Compound & Space group & Case & Method & Remark & Result \\
\hline
Pt2Si & I4/mmm & in tension along [001], other stresses relaxed & DFT (r2SCAN) & past the first instability in r2SCAN & lateral strain ε_lat normal to the plane containing the load axis and [100] at 32.5% longitudinal tensile strain -6.0 %; lateral strain ε_lat normal to the plane containing the load axis and [100] at 35% longitudinal tensile strain -6.3 %; lateral strain ε_lat normal to the plane containing the load axis and [100] at 37.5% longitudinal tensile strain -6.6 %; lateral strain ε_lat normal to the plane containing the load axis and [100] at 40% longitudinal tensile strain -6.8 %; lateral strain ε_lat normal to the plane containing the load axis and [100] at 42.5% longitudinal tensile strain -7.0 %; lateral strain ε_lat normal to the plane containing the load axis and [100] at 45% longitudinal tensile strain -7.2 % \\
zinc telluride (ZnTe) & F-43m, no. 216 & [100] tensile deformation with full transverse and shear relaxation & DFT (r2SCAN) & past the first instability in r2SCAN & [010] lateral strain at a longitudinal tensile strain of 45% -8.4 %; [010] lateral strain at a longitudinal tensile strain of 47.5% -9.5 % \\
AlN & P63mc & ordered alloy with Te on 1 of 8 N sites, wurtzite structure, neutral Al8N7Te cell of symmetry P3m1, in tension along [0001], other stresses relaxed & DFT (r2SCAN) & - & [2-1-10] lateral strain at a longitudinal tensile strain of 1% -0.2 %; [2-1-10] lateral strain at a longitudinal tensile strain of 2.5% -0.4 %; [2-1-10] lateral strain at a longitudinal tensile strain of 5% -0.8 %; [2-1-10] lateral strain at a longitudinal tensile strain of 6.2% -0.9 %; [2-1-10] lateral strain at a longitudinal tensile strain of 7.5% -1.1 %; [2-1-10] lateral strain at a longitudinal tensile strain of 8.8% -1.2 % \\
wolfram (W) & Pm-3n, no. 223 & A15, tension ∥ [111], all other σij = 0 & DFT (r2SCAN) & - & lateral strain ε_lat normal to the plane containing the load axis and [1-10] at 15% longitudinal tensile strain -4.5 %; lateral strain ε_lat normal to the plane containing the load axis and [1-10] at 17.5% longitudinal tensile strain -5.3 %; lateral strain ε_lat normal to the plane containing the load axis and [1-10] at 20% longitudinal tensile strain -6.1 %; lateral strain ε_lat normal to the plane containing the load axis and [1-10] at 22.5% longitudinal tensile strain -6.8 % \\
elemental iron (Fe) & Im-3m, no. 229 & [110] tensile deformation with full transverse and shear relaxation & DFT (PBEsol) & - & lateral strain ε_lat normal to the plane containing the load axis and [001] at 1% longitudinal tensile strain -0.1 %; lateral strain ε_lat normal to the plane containing the load axis and [001] at 2.5% longitudinal tensile strain -0.2 %; lateral strain ε_lat normal to the plane containing the load axis and [001] at 5% longitudinal tensile strain -0.4 %; lateral strain ε_lat normal to the plane containing the load axis and [001] at 7.5% longitudinal tensile strain -0.5 %; lateral strain ε_lat normal to the plane containing the load axis and [001] at 10% longitudinal tensile strain -0.5 %; lateral strain ε_lat normal to the plane containing the load axis and [001] at 12.5% longitudinal tensile strain -0.4 % \\
tungsten silicide (WSi2) & I4/mmm, no. 139 & C11b, tension ∥ [111], all other σij = 0 & DFT (r2SCAN) & - & [1-10] lateral strain at a longitudinal tensile strain of 1% -0.2 %; [1-10] lateral strain at a longitudinal tensile strain of 2.5% -0.4 %; [1-10] lateral strain at a longitudinal tensile strain of 5% -0.8 %; [1-10] lateral strain at a longitudinal tensile strain of 7.5% -1.1 %; [1-10] lateral strain at a longitudinal tensile strain of 10% -1.6 % \\
yttrium(III) oxide (Y2O3) & Ia-3, no. 206 & bixbyite-type, [100] tensile loading, all other stress components relaxed & DFT (r2SCAN) & past the first instability in r2SCAN & [010] lateral strain at a longitudinal tensile strain of 24.4% -12.4 %; [010] lateral strain at a longitudinal tensile strain of 25% -13.9 % \\
nickel disilicide (NiSi2) & Fm-3m, no. 225 & CaF2-type, under uniaxial tensile stress along [110] & DFT (r2SCAN) & past the first instability in r2SCAN & lateral strain ε_lat normal to the plane containing the load axis and [001] at 17.5% longitudinal tensile strain -1.6 %; lateral strain ε_lat normal to the plane containing the load axis and [001] at 20% longitudinal tensile strain -2.0 %; lateral strain ε_lat normal to the plane containing the load axis and [001] at 22.5% longitudinal tensile strain -3.0 %; lateral strain ε_lat normal to the plane containing the load axis and [001] at 25% longitudinal tensile strain -4.8 %; lateral strain ε_lat normal to the plane containing the load axis and [001] at 27.5% longitudinal tensile strain -11.3 % \\